DFT results

At the vdW-DF3-opt1 level, tetragonal Ru₃Ir₂NiAl₂ (space group P4/mmm, No. 123) shows a calculated E_g of 0.00 eV.